{"compound": "MgPtPd4", "space_group": "Cmmm, no. 65", "method": "GGA-PBEsol", "density of states within about 0.2 eV of the Fermi energy [states/eV per atom]": 1.013, "shear modulus (VRH average) [GPa]": 65.59, "Young's modulus (Voigt–Reuss–Hill average) [GPa]": 175.7, "Poisson's ratio (Voigt–Reuss–Hill average)": 0.339, "aggregate compressional wave velocity V_P [km/s]": 4.721, "S-wave velocity of the polycrystalline material [km/s]": 2.328}
{"compound": "TiPt2Cu", "space_group": "P4/mmm, no. 123", "method": "HSE", "density of states within about 0.2 eV of the Fermi energy [states/eV per atom]": 0.274, "Fermi-surface average of v_F [10⁵ m/s]": 6.520}
{"compound": "CoPd2Ni(11-20) surface", "space_group": "R3m, no. 160", "system": "5.3 Å film", "method": "r²SCAN", "density of states within about 0.2 eV of the Fermi energy [states/eV per atom]": 0.701, "electron spin polarization in an energy window around E_F [%]": -60.05, "largest local spin magnetic moment μ_spin [Bohr magnetons]": 2.261}
{"compound": "Ti2Co7", "space_group": "Fmmm, no. 69", "method": "GGA-PBEsol", "density of states within about 0.2 eV of the Fermi energy [states/eV per atom]": 1.362, "electron spin polarization in an energy window around E_F [%]": -52.80, "shear modulus (VRH average) [GPa]": 72.71, "Young's modulus (Voigt–Reuss–Hill average) [GPa]": 195.8, "largest local spin magnetic moment μ_spin [Bohr magnetons]": 1.314, "Poisson's ratio (Voigt–Reuss–Hill average)": 0.346}
{"compound": "Co5NiGa6", "system": "(010)-oriented film, about 12 Å thick ({110} on the underlying cubic axes), with Rh for the outermost Co", "method": "r²SCAN", "density of states within about 0.2 eV of the Fermi energy [states/eV per atom]": 0.405}
{"compound": "LaIr4Ge6", "system": "(001)-oriented film, about 9 Å thick (on the ordered crystal's own axes), with Si for the outermost Ge", "method": "rev-vdW-DF2", "density of states within about 0.2 eV of the Fermi energy [states/eV per atom]": 0.317}
{"compound": "BaMg2Ga6", "space_group": "Immm", "system": "(100) surface, 6.5 Å film", "method": "GGA-PBEsol", "density of states within about 0.2 eV of the Fermi energy [states/eV per atom]": 0.530}
{"compound": "SrMg2Rh", "space_group": "Cmcm, no. 63", "method": "r²SCAN+SOC", "density of states within about 0.2 eV of the Fermi energy [states/eV per atom]": 0.473}
{"compound": "Ti7Sn4", "space_group": "R-3m", "system": "(10-11) surface, 14.3 Å film", "method": "r²SCAN", "density of states within about 0.2 eV of the Fermi energy [states/eV per atom]": 0.982}
{"compound": "BaPt2Al2(100) surface", "space_group": "P4/nmm, no. 129", "system": "11.1 Å film", "method": "HSE03+SOC", "density of states within about 0.2 eV of the Fermi energy [states/eV per atom]": 0.457}
{"compound": "CaPd4In2", "system": "(100)-oriented film, about 8 Å thick (on the ordered crystal's own axes), with Tl for the outermost In", "method": "r²SCAN", "remark": "doubtful", "density of states within about 0.2 eV of the Fermi energy [states/eV per atom]": 0.439}
{"compound": "Hf2NbC3", "space_group": "P-3m1", "method": "GGA-PBEsol", "density of states within about 0.2 eV of the Fermi energy [states/eV per atom]": 0.265, "shear modulus (VRH average) [GPa]": 206.1, "Young's modulus (Voigt–Reuss–Hill average) [GPa]": 494.0, "C11 [GPa]": 540.9, "C12 [GPa]": 129.9, "C13 [GPa]": 149.9}